With B3LYP-D4/C-PCM with 12 explicit outer waters, we obtain for the [Ga(NH$_{2}$OH)(OH)(H$_{2}$O)$_{4}$]²⁺ complex in water (octahedral, singlet, ligand bound by 1 O on N, protonated at amine N; ligand, in any protonation state: hydroxylamine) a mean bond length from Ga to the ligand's O on N of 1.998 Å, a mean gallium–oxygen distance for coordinated OH⁻ of 1.905 angstrom, a mean Ga–O(water) bond distance of 2.037 angstrom, a number of H-bonds donated to outer-shell waters of 10 and a H-bond count with outer waters (solute as acceptor) of 2.